| Crystal | Symmetry | Case | Functional | Remark | E_form [eV] |
|---|---|---|---|---|---|
| sodium orthostannate | P1̄, no. 2 | neutral interstitial Cu (Cuᵢ), 36-atom host supercell, chemical potentials taken from the elemental phases | RPBE | doubtful: it includes the strain energy of another functional's geometry | 3.30 |
| La₂Pd₂ZnSn | Pc, no. 7 | neutral Pd-on-Sn antisite (Pd_Sn), 24-atom host supercell, chemical potentials taken from the elemental phases | PET-MAD-S 1.6 (machine-learned potential) | doubtful: it relaxed to a cell whose proportions differ from the given one's by over 8% | 0.26 |
| AlGa₂As₃ | I4̄m2, no. 119 | neutral Ga-on-Al antisite (Ga_Al), 54-atom host supercell, chemical potentials taken from the elemental phases | PBE | - | 0.28 |
| Na₆O₂BrCl | Fm3̄m, no. 225 | neutral Br vacancy (V_Br), 40-atom host supercell, chemical potentials taken from the elemental phases | PBE | doubtful: it includes the strain energy of another functional's geometry | 4.35 |
| In₂Ga₂P₃Sb | Cmm2, no. 35 | neutral Sb-on-Ga antisite (Sb_Ga), 32-atom host supercell, chemical potentials taken from the elemental phases | PBEsol | - | 1.69 |
| LaSbTe | P4/nmm, no. 129 | neutral Te self-interstitial (Teᵢ), 24-atom host supercell, chemical potentials taken from the elemental phases | r2SCAN | doubtful | 4.29 |
| ordered Ta₀.₅Nb₀.₅C | R3̄m, no. 166 | neutral interstitial H (Hᵢ), 28-atom host supercell, chemical potentials taken from the elemental phases | SevenNet-l3i5 (machine-learned potential) | - | 1.86 |
| TiReSi | P6̄2m, no. 189 | neutral Re-on-Si antisite (Re_Si) (6-fold site), 27-atom host supercell, chemical potentials taken from the elemental phases | r2SCAN | - | 3.90 |